DFT results

With PBEsol, we obtain for a (113) twin boundary containing interstitial F atoms in TiSi<sub>2</sub> (Strukturbericht C54) (1.4 solute atoms per nm², with a the shortest axis and c the longest) (remark: not checked against measurements) an E<sub>seg</sub> at the most stable site vs. the same site type in bulk TiSi<sub>2</sub> (negative if bound) of -2.32 eV.